Q: What does PBEsol give for a neutral Co vacancy (next to 2 Co, 4 Fe, 4 Mn and 2 Ni) in Mn2Fe3Co2Ni3 (Pm) (30-atom cell) (remark: doubtful)?
A: The mean radial displacement of the defect's first coordination shell (positive outward) is -0.005 Å and the displacement d$_{max}$ of the most displaced host atom is 0.080 Å.

Q: What does LDA give for orthorhombic LaBi$_{2}$Sb$_{2}$ (Cmcm, orthorhombic)?
A: The calculated energy gap is 0.00 eV.

Task: estimate the r2SCAN+SOC result for tetragonal Rh$_{2}$Pd (100) (I4/mmm, tetragonal) (4.0 Å film).
Answer: density of states N(E) averaged over approximately E$_{F}$ ± 0.2 eV 1.806 states/eV per atom

Q: What does PBEsol give for a thin (001)-oriented layer of Pt$_{2}$SnBi (about 15 Å thick ({10-10} on the underlying hexagonal axes), with Sb for the outermost Bi) (remark: doubtful)?
A: The density of states N(E) averaged over approximately E$_{F}$ ± 0.2 eV is 0.473 states/eV per atom.

Q: What does HSE06 give for a Mn$_{\mathrm{Ni}}$ center in tetragonal Ni$_{2}$B (I4/mcm, tetragonal) (1 in 16)?
A: The density of states N(E) averaged over approximately E$_{F}$ ± 0.4 eV is 0.323 states/eV per atom, the spin polarisation in the vicinity of the Fermi level is -1.97 %, the total spin magnetic moment of the cell is 5.079 μ_B and the maximum local spin moment is 3.736 μ_B.

Task: estimate the PBEsol+D3 result for the (100) surface of SrAu2SiSe4 (I222) (16.4 Å film).
Answer: EA 3.89 eV

Q: What does PBEsol+D3(BJ) give for a Sn-on-In substitution (SnIn) in InGaAl2Sb4 (I-4, no. 82) (1/5 substitution)?
A: The calculated largest energy gap near the Fermi level is 0.405 eV and the calculated energy separation between the highest filled and lowest empty states is 0.000 eV.

Q: What does r2SCAN give for NaCu4Se4 (P-3m1)?
A: The density is 5.643 g/cm³, the average nearest-neighbor distance is 2.452 Å, the lattice constant a is 3.993 Å, the lattice constant c is 12.64 Å and the average distance between Se and its 4 nearest neighbours is 2.395 Å.

Task: estimate the r2SCAN+D3(BJ) result for a 2D form of rhombohedral TiSTe (R$\bar{3}$m, rhombohedral) (3 layers).
Answer: average nearest-neighbor distance 2.528 Å, vertical height h between the lowest and highest atoms 15.80 Å and avg. interlayer spacing 6.362 Å

Task: estimate the HSE06 result for an Ag$_{\mathrm{Hg}}$ center in tetragonal Cd$_{2}$Hg$_{2}$SeTe$_{3}$ (P$\bar{4}$m2, tetragonal) (1 in 8).
Answer: calculated largest energy gap near the Fermi level 0.508 eV and calculated energy separation between the highest filled and lowest empty states 0.000 eV

Task: estimate the SevenNet-0 (machine-learned potential) result for a Cd$_{\mathrm{Ag}}$ center (next to 8 Ag, 2 Al and 2 In) in tetragonal Ag$_{6}$InAl (P4/mmm, tetragonal) (1 in 24).
Answer: substitution energy 0.01 eV

Q: What does HSE03 give for tetragonal Rh$_{2}$AgAu$_{3}$Zn$_{6}$ (I4mm, tetragonal)?
A: The calculated energy gap is 0.00 eV.

Task: estimate the r2SCAN result for Nb substituting for Mg in AlB2-type MgB2 (P6/mmm) (12.5% Nb).
Answer: density of states N(E) averaged over approximately E$_{F}$ ± 0.4 eV 0.259 states/eV per atom

Task: estimate the r2SCAN+SOC result for a neutral Al$_{\mathrm{Ti}}$ center (site 2 of 2) in hexagonal Ti$_{4}$GaAlN$_{2}$ (P$\bar{6}$m2, hexagonal) (32-atom cell, from the pure elements).
Answer: E$_{form}$ 2.01 eV

Q: What does HSE06 give for Na3LiB4C4 (P-6m2)?
A: The calculated energy gap is 0.55 eV.

Q: What does rVV10 give for a neutral V$_{\mathrm{Sr}}$ center in tetragonal Sr$_{2}$PtZn$_{3}$Ga$_{4}$ (P$\bar{4}$m2, tetragonal) (30-atom cell, from the pure elements) (remark: doubtful: it includes the strain energy of another functional's geometry)?
A: The E$_{form}$ is 2.79 eV.

Task: estimate the PBEsol result for a neutral V$_{\mathrm{O}}$ center in trigonal Sc$_{6}$O (P$\bar{3}$1m, trigonal) (28-atom cell).
Answer: density of states N(E) averaged over approximately E$_{F}$ ± 0.4 eV 1.448 states/eV per atom

Task: estimate the PBEsol result for a Ti$_{\mathrm{Ge}}$ center in tetragonal GeS$_{2}$ (P4$_{2}$/nmc, tetragonal) (1 in 8).
Answer: calculated largest energy gap near the Fermi level 0.335 eV and calculated energy separation between the highest filled and lowest empty states 0.335 eV
In experiments on undoped GeS2 (phase not stated), the band gap is 3.4 eV.

Q: What does vdW-DF2 give for a neutral V$_{\mathrm{Ga}}$ center (site 1 of 3) in orthorhombic In$_{2}$Ga$_{3}$Al$_{2}$Sb$_{7}$ (Imm2, orthorhombic) (28-atom cell, from the pure elements) (remark: doubtful)?
A: The E$_{form}$ is 1.79 eV.

Q: What does HISS give for monoclinic Ca$_{2}$BiF (001) (P2$_{1}$/c, monoclinic) (6.9 Å film)?
A: The EA is 2.20 eV.

Q: What does HSE06 give for hexagonal SmPdP (P6$_{3}$/mmc, hexagonal)?
A: The density of states N(E) averaged over approximately E$_{F}$ ± 0.4 eV is 0.859 states/eV per atom, the spin polarisation in the vicinity of the Fermi level is 86.40 % and the maximum local spin moment is 5.189 μ_B.

Task: estimate the r2SCAN50 result for a neutral V vacancy in Al2V2O7 (C2/c) (44-atom cell).
Answer: calculated energy separation between the highest filled and lowest empty states 5.181 eV, total spin magnetic moment of the cell 3 μ_B and maximum local spin moment 0.823 μ_B

Q: What does MS-B86bl give for CrRu6Pd2 (Immm)?
A: The density of states N(E) averaged over approximately E$_{F}$ ± 0.4 eV is 0.996 states/eV per atom.

Task: estimate the HSE06 result for trigonal Pb$_{6}$STe$_{5}$ (10$\bar{1}$0) (P$\bar{3}$m1, trigonal) (11.7 Å film).
Answer: surface energy 0.33 J/m²

Q: What does BEEF-vdW give for hexagonal NaGeP (P6$_{3}$mc, hexagonal) (remark: doubtful: it includes the strain energy of another functional's geometry)?
A: The enthalpy of formation is -0.30 eV atom⁻¹.

Task: estimate the PBEsol result for orthorhombic RuFeSi (Cmcm, orthorhombic).
Answer: density of states N(E) averaged over approximately E$_{F}$ ± 0.4 eV 0.905 states/eV per atom, spin polarisation in the vicinity of the Fermi level -19.65 %, Hill shear modulus 99.69 GPa, Young's modulus (Voigt–Reuss–Hill average) 261.6 GPa, maximum local spin moment 1.813 μ_B and Poisson's ratio (Voigt–Reuss–Hill average) 0.312

Q: What does PBEsol give for a thin (10$\bar{1}$0)-oriented layer of ZrTiMn$_{4}$ (about 12 Å thick, with Fe for the outermost Mn) (remark: doubtful)?
A: The density of states N(E) averaged over approximately E$_{F}$ ± 0.2 eV is 1.262 states/eV per atom, the spin polarisation in the vicinity of the Fermi level is -5.56 % and the maximum local spin moment is 2.188 μ_B.

Q: What does r2SCAN+D3(BJ) give for a Sb$_{\mathrm{Te}}$ center in trigonal HfTaSe$_{3}$Te (P3m1, trigonal) (1 in 4)?
A: The lattice constant a is 3.665 Å, the lattice constant c is 12.76 Å, the average nearest-neighbor distance at the 3-coordinate dopant site is 2.827 Å and the volume change per atom is -0.276 %.

Task: estimate the BEEF-vdW result for the (100) surface of In4GaTe4Se (Imm2) (8.5 Å film).
Answer: work function 4.67 eV

Task: estimate the PBEsol result for monoclinic Ti$_{2}$TaNbSe$_{8}$ (Cm, monoclinic).
Answer: density of states N(E) averaged over approximately E$_{F}$ ± 0.4 eV 0.440 states/eV per atom and mixing energy relative to TiNbSe$_{4}$ and TiTaSe$_{4}$ in the C2/m structure -0.443 meV per atom

Task: estimate the HSE06 result for a S$_{\mathrm{O}}$ center (site 4 of 4) in Ruddlesden–Popper Sr$_{4}$Cr$_{3}$O$_{10}$ (5% S) (remark: not the ground state).
Answer: total spin magnetic moment of the cell 12 μ_B and maximum local spin moment 1.939 μ_B

Q: What does HSE06 give for tetragonal Hf$_{3}$Zn$_{2}$ (101) (P4/mmm, tetragonal) (12.7 Å film)?
A: The work function is 4.00 eV.